Simulation summary

1. CdCuSi (space group F-43m): r2SCAN meta-GGA density 6.413 g/cm³, average distance from each atom to its closest neighbor 2.579 Å, a 5.956 Å, average distance from the Cd site to its 4 nearest neighbors 2.579 Å
2. AgGa3As2Se2 (space group P-4m2): DFT-LDA wavenumber of the lowest-lying optical phonon at the Brillouin zone centre (negative if imaginary) 33.95 cm^-1
3. AlBNAs (space group R3m), -3% equibiaxial strain in (11-20): LMBJ computed smallest valence-to-conduction band gap at the same k-point 1.567 eV
4. BaSr3O4 (space group Pm-3m), (001) in-plane biaxial strain of +2%, no out-of-plane cell relaxation: optB88-vdW wavenumber of the lowest-lying optical phonon at the Brillouin zone centre (negative if imaginary) 81.09 cm^-1